Calculated properties

Task: estimate the rev-vdW-DF2 result for Zr3HfO8 [Pmm2, No. 25] ([100]–[010] shear strain: +3%) (remark: doubtful).
Answer: harmonic average of the effective mass of holes over crystal directions 1.136 m_0

Task: estimate the r2SCAN+D3(BJ) result for AsOFCl2 [P21/c] (at 1 GPa) (remark: doubtful).
Answer: harmonic average of the effective mass of holes over crystal directions 5.273 m_0

Q: What does r2SCAN+D3(BJ) give for N [Cmcm, No. 63] (at a pressure of 1.5 GPa) (remark: doubtful)?
A: The harmonic average of the effective mass of holes over crystal directions is 4.038 m_0.

Q: What does PBEsol give for GaAl2P3 [Cc, No. 9] ([100] axis strained uniaxially by +1%)?
A: The harmonic average of the effective mass of holes over crystal directions is 0.310 m_0, the ΔE vs. the undeformed cell is 0.778 meV atom⁻¹ and the uniaxial normal stress (compression negative) is 1.269 GPa.